- monoclinic ScCuSSe (C2/m, no. 12), (100) surface, 6.2 Å film: HSE06 surface energy 0.3 J/m²
- orthorhombic SrCu2O3 (Cmmm, no. 65): r2SCAN+rVV10 density of states within about 0.4 eV of the Fermi level 0.294 states/eV per atom